DFT results

Calculations on a neutral vacancy on the Al sublattice (site 1 of 3) in In2Ga3Al3P8 (Pm) (32-atom supercell, referenced to the pure elements) with DFT-HSE06 (remark: doubtful: it includes the strain energy of another functional's geometry) yield a formation energy E_f of 5.7 eV. Calculations on a neutral Mg-on-Ru antisite in MgTaRu2 (Fm-3m) (32-atom cell, from the pure elements) with DFT-r2SCAN yield a formation energy E_f of 1.1 eV. Calculations on a neutral vacancy on the Nb sublattice in MgNbPt2 (P4/mmm) (32-atom supercell, referenced to the pure elements) with DFT-HSE06 (remark: doubtful: it includes the strain energy of another functional's geometry) yield a formation energy E_f of 3.1 eV. Calculations on a neutral Ru vacancy in Nb3Ru (P4/mmm) (32-atom cell, Ru-rich) with DFT-HSE06 (remark: doubtful: it includes the strain energy of another functional's geometry) yield a formation energy E_f of 4.2 eV.